DFT results

hybrid DFT (HSE06) predicts that a C-on-Al substitution in wurtzite AlN (charge 0, spin 1/2, about Cs symmetry, nucleus: Al with 4 N at 1.87 to 2.03 Å, 3.15 Å from the atom with the most spin) (remark: the isotropic part lacks core polarization) has an isotropic hyperfine parameter a for ²⁷Al of 84.3 MHz and a ²⁷Al anisotropic hyperfine constant b (A∥ = a + 2b) of 4.72 MHz.
DD-PBE0 on HSE06 geometries gives a N-on-O substitution complexed with a N-on-O substitution in alpha-Al2O3 (charge +1, spin 1/2, about C1 symmetry, nucleus: Al with 5 O at 1.84 to 1.98 Å and 1 N at 2.00 Å, 2.83 Å from the atom with the most spin) (remark: the isotropic part lacks core polarization) an isotropic hyperfine parameter a for ²⁷Al of 64.3 MHz and a ²⁷Al anisotropic hyperfine constant b (A∥ = a + 2b) of 6.55 MHz.